Computed values

We ran r2SCAN+D3 on glassy Ge₃₁Si₁₁Sb₁₀S₄₈ (remark: a learned potential made the glass) and found that its formation energy is -0.265 eV atom⁻¹.